First-principles data

[r2SCAN] Lu2HgS4 (Fd-3m): occupied S 3p band centre relative to the VBM = -2.03 eV